First-principles data

Formula; Space group; System; Theory; Density of states within about 0.4 eV of the Fermi level [states/eV per atom]
Zr6FeSe2; P-62m; -; DFT-PBEsol; 0.811
Cr3Cu; Pm-3n, cubic; -; OFR2; 1.118
SrMg2Au; Cmcm, orthorhombic; -; DFT (LDA); 0.543
Y2NiRh; Pmma; 1 + 1 superlattice; r2SCAN+rVV10; 0.498